Computed values

DFT (r2SCAN) run on Zn2TeS [Pna21], (320) surface finished: surface energy σ = 0.34 J/m²
DFT (r2SCAN) run on Ir4Ge3Sb6Te3(11-20) slab [R-3, No. 148] (remark: may be polar) finished: surface energy σ = 1.11 J/m²
r²SCAN+rVV10 run on MoTe3O9(0001) slab [P31c, No. 159] finished: surface energy σ = 0.25 J/m²
r²SCAN+rVV10 run on ordered GaSe0.5S0.5(10-17) slab [P6_3mc, No. 186] (remark: perhaps lowered by a distortion) finished: surface energy σ = 0.75 J/m²
DFT (r2SCAN) run on Ta2BiLaCa4O12(10-1) slab [P1, No. 1] (remark: perhaps lowered by a distortion) finished: surface energy σ = 1.17 J/m²
DFT (r2SCAN) run on Cu2B2Se3S [C2], (101) surface finished: surface energy σ = 0.38 J/m²
r²SCAN+rVV10 run on Be2CuBS4(102) slab [I-42m, No. 121] finished: surface energy σ = 0.80 J/m²
DFT (r2SCAN) run on NbTi4C3N2(150) slab [Immm, No. 71] finished: surface energy σ = 1.61 J/m²
r²SCAN+rVV10 run on W4Ga3CoY4O24(310) slab [P1, No. 1], treated as non-magnetic finished: surface energy σ = 1.26 J/m²
DFT (r2SCAN) run on CoMnSi4(12-1) slab [C2/m, No. 12], treated as non-magnetic finished: surface energy σ = 1.98 J/m²
DFT (r2SCAN) run on Cu2SrS2(01-12) slab [P-3m1, No. 164] finished: surface energy σ = 0.41 J/m²
DFT (r2SCAN) run on GaPtS(101) slab [P2_1/c, No. 14] finished: surface energy σ = 0.62 J/m²
DFT (r2SCAN) run on h-ditungsten trinitride(0001) slab finished: surface energy σ = 0.05 J/m²
DFT (r2SCAN) run on Ba3SbN(11-20) slab [P6_3/mmc, No. 194] finished: surface energy σ = 0.50 J/m²
r²SCAN+D4 run on GeClF(100) slab [Pnma, No. 62] finished: surface energy σ = 0.24 J/m²
DFT (r2SCAN) run on Ga4ZnTaHfGe(12-1) slab [P2, No. 3] finished: surface energy σ = 1.34 J/m²
DFT (r2SCAN) run on Hf6Al6Ga6ScLa6Ca6SbO48(-111) slab [P1, No. 1] (remark: may be polar) finished: surface energy σ = 1.45 J/m²
r²SCAN+rVV10 run on CdCs2GeTe4(20-1) slab [C2, No. 5] finished: surface energy σ = 0.14 J/m²
r²SCAN+rVV10 run on rhombohedral GST124(0001) slab finished: surface energy σ = 0.16 J/m²
DFT (r2SCAN) run on Co6MgSi6(21-30) slab [P6/mmm, No. 191], treated as non-magnetic finished: surface energy σ = 2.18 J/m²
DFT (r2SCAN) run on InMg4(231) slab [I4/m, No. 87] finished: surface energy σ = 0.65 J/m²
DFT (r2SCAN) run on BeOsYB(110) slab [Pna2_1, No. 33] finished: surface energy σ = 2.09 J/m²
DFT (r2SCAN) run on CaSr3B8O16(101) slab [P2, No. 3] finished: surface energy σ = 0.67 J/m²
DFT (r2SCAN) run on Ga6Ca5O14(011) slab [Cmc2_1, No. 36] finished: surface energy σ = 1.24 J/m²